DFT results

Calculations on Ge_Ga in GaNiPd (space group P4/nmm) (1 in every 8 substituted) with r²SCAN+SOC yield a D(E) averaged from about 0.4 eV below to about 0.4 eV above E_F of 0.558 states/eV per atom.
With r²SCAN+SOC, we obtain for Ta_Nb[0] in N5Nb2Ta3 (space group P-6m2) (40 atoms per supercell) a D(E) averaged from about 0.4 eV below to about 0.4 eV above E_F of 0.063 states/eV per atom.
With rev-vdW-DF2, we obtain for Sr2MgPd4Si3 (space group P-4m2) a D(E) averaged from about 0.4 eV below to about 0.4 eV above E_F of 0.523 states/eV per atom.
Calculations on v_Pt[0] in C2PtTi3 (space group P6_3/mmc) (48 atoms per supercell) with r2SCAN meta-GGA yield a D(E) averaged from about 0.4 eV below to about 0.4 eV above E_F of 0.536 states/eV per atom.
With DFT (PBEsol), we obtain for ScFe5 (space group P6/mmm) a D(E) averaged from about 0.4 eV below to about 0.4 eV above E_F of 0.983 states/eV per atom, a spin polarisation near the Fermi level of -0.05 % and a largest on-site spin moment of 1.895 μ_B.
Calculations on Ge_Te in CdI2-type Te2Ti (1 in every 18 substituted) with HSE06+D3(BJ) yield a D(E) averaged from about 0.4 eV below to about 0.4 eV above E_F of 0.269 states/eV per atom.
Calculations on Ba6F2NO3 (space group C2/m) with vdW-DF3-opt2 yield a D(E) averaged from about 0.4 eV below to about 0.4 eV above E_F of 0.199 states/eV per atom.
Calculations on Nb_Ta in AlGeTa4 (space group P4/mcc) (1 in every 16 substituted) with optPBE-vdW yield a D(E) averaged from about 0.4 eV below to about 0.4 eV above E_F of 0.623 states/eV per atom.
Calculations on Ga_Au in Al2AuZr2 (space group C2/m) (1 in every 6 substituted) with DFT (PBEsol) yield a D(E) averaged from about 0.4 eV below to about 0.4 eV above E_F of 0.604 states/eV per atom.
With r²SCAN+SOC, we obtain for Mg_Mo (site 1 of 2) in MoN (space group P31c) (1 in every 24 substituted) a D(E) averaged from about 0.4 eV below to about 0.4 eV above E_F of 0.377 states/eV per atom.
With TM, we obtain for Au substituting for Co in ScCoAl5 (space group P4/mmm) (1 in 4) a D(E) averaged from about 0.4 eV below to about 0.4 eV above E_F of 0.321 states/eV per atom.
With HSE06 hybrid DFT, we obtain for N_i[0] in N2OSnTi4 (space group P-6m2) (32 atoms per supercell) a D(E) averaged from about 0.4 eV below to about 0.4 eV above E_F of 0.360 states/eV per atom.
With DFT (PBEsol), we obtain for Al substituting for Ge in MgPtPdGe (space group F-43m) (1 in 8) a D(E) averaged from about 0.4 eV below to about 0.4 eV above E_F of 0.430 states/eV per atom.
With HSE06 hybrid DFT, we obtain for In_i[0] in CoInSb (space group F-43m) (24 atoms per supercell) a D(E) averaged from about 0.4 eV below to about 0.4 eV above E_F of 0.294 states/eV per atom.
With r²SCAN-L, we obtain for Ni2PdSc3 (space group P4/mmm) a D(E) averaged from about 0.4 eV below to about 0.4 eV above E_F of 0.681 states/eV per atom.
With HISS, we obtain for Zr_La (3-fold site) in La7Pt2Te2 (space group Imm2) (1 in every 21 substituted) a D(E) averaged from about 0.4 eV below to about 0.4 eV above E_F of 0.745 states/eV per atom.